CaCrF6 (Fm-3m, #225) was studied in SCAN, where its net spin moment equals 0.25 Bohr magnetons per atom.

CoNiCu (P3m1, #156) (external pressure of 12 GPa) was studied in PBEsol+SOC, where its electronic DOS in a window of about ±0.2 eV centered on the Fermi energy equals 1.003 states/eV per atom, its maximum local spin moment equals 1.499 Bohr magnetons and its max. abs. orbital moment on a single atom equals 0.059 Bohr magnetons.

Ge2SeTe (Pmn21) (+2.4% biaxial strain in the (010) plane, other dimensions held) was studied in GLLB-SC, where its direction-averaged hole mass mh (harmonic mean) equals 0.371 m0.

Within r²SCAN, CoRh (Pnma, #62) is found to have a longitudinal wave velocity of the polycrystalline aggregate of 5.796 km/s, an isotropic aggregate VS of 2.874 km/s and a Debye temperature ΘD from the average sound velocity of 412.8 K.